Simulation summary

| compound | space group | theory | result |
|---|---|---|---|
| InAlB2As4 | Pmm2 | PET-OMat-S (machine-learned potential) | Debye temperature from elastic constants 384.5 K |
| GeV3C3Sn | Amm2 | PBEsol | Debye temperature from elastic constants 305.7 K |
| GaIn2N2As | P3m1 | PBEsol | Debye temperature from elastic constants 293.9 K |
| Zn3Be2S4Se | I-4m2 | HSE06 | Debye temperature from elastic constants 422.6 K |
| AgGaSe2O8 | C2/m | PBEsol | Debye temperature from elastic constants 310.3 K |
| Cu5Ir2 | C2/m | PBEsol | Debye temperature from elastic constants 320.4 K |
| AgSrO2 | P4/mmm | optPBE-vdW | Debye temperature from elastic constants 371.3 K |
| AlAgMg2Te4 | I-42m | PBEsol | Debye temperature from elastic constants 183.5 K |
| Ca4AsTe2Cl | I4/mmm | PBEsol | Debye temperature from elastic constants 269.1 K |
| Ba2MnH7 | Cm | HSE06 | Debye temperature from elastic constants 256.4 K |
| Zn2SrO3 | Immm | PBEsol | Debye temperature from elastic constants 446.4 K; orientationally averaged effective hole mass (harmonic average) 1.006 m_0 |
| NiScMg | I4mm | optPBE-vdW | Debye temperature from elastic constants 363.9 K |
| CdNa2I4 | Cmmm | PBEsol | Debye temperature from elastic constants 129.2 K |
| Fr2S3 | Cmc21 | PET-MAD-S 1.6+D3(BJ) (machine-learned potential) | Debye temperature from elastic constants 118.4 K |
| AuSr2As | R-3m | PBEsol | Debye temperature from elastic constants 171.9 K; orientationally averaged effective hole mass (harmonic average) 0.384 m_0 |
| AlPd2La | R-3m | HSE06 | Debye temperature from elastic constants 241.8 K |